With DFT (r2SCAN), we obtain for the (101) face of SrZn₅ (Pnma, #62) a non-dissociative CH₄ adsorption energy with the r2SCAN functional of -0.20 eV.
Calculations on the (0001) face of Ba₈Nb₇O₂₄ (P3m1, #156) with DFT (r2SCAN) yield a non-dissociative CH₄ adsorption energy with the r2SCAN functional of -0.15 eV.
Calculations on the (131) surface of MgPd4Ag (Cmmm) with DFT (r2SCAN) yield a non-dissociative CH₄ adsorption energy with the r2SCAN functional of -0.10 eV.
With DFT (r2SCAN), we obtain for the (201) face of TiTa₂B₂ (P4/mbm, #127) a non-dissociative CH₄ adsorption energy with the r2SCAN functional of -0.18 eV.
With DFT (r2SCAN), we obtain for the (100) face of ScFeAl (Amm2, #38) a non-dissociative CH₄ adsorption energy with the r2SCAN functional of -0.15 eV.
Calculations on the (110) face of Y₁₂Ni₆Sn (Im-3, #204) with DFT (r2SCAN) yield a non-dissociative CH₄ adsorption energy with the r2SCAN functional of -0.20 eV.
Calculations on the (11-21) face of Sc₃Au₂In₃ (P-62m, #189) with DFT (r2SCAN) yield a non-dissociative CH₄ adsorption energy with the r2SCAN functional of -0.21 eV.
With DFT (r2SCAN), we obtain for the (110) surface of VOs (Pm-3m) a non-dissociative CH₄ adsorption energy with the r2SCAN functional of -0.17 eV.